compound & system & functional & remark & net Ru GPC at 200 °C [atoms/nm²] \\
\hline
two-step thermal ALD of Ru on Ru(10-15) with a (DMPD)(EtCp)Ru half-cycle followed by the H2 half-cycle & doses: 10 Pa for 2 s then 100 Pa for 10 s, with 5 s purges, dmpd: 2,4-dimethylpentadienyl & a mean-field microkinetic model on optB88-vdW//rev-vdW-DF2 (worse than guessing on published processes) & this model missed its lab check; every site acts as a step edge in the model; the precursor already loosens a ligand as it lands; the model has no sink for the precursor's carbon, so any that stays limits growth; no growth of Ru, with solid C favoured; that may be false, as this functional puts deposition too far uphill; not yet steady & 0.014 \\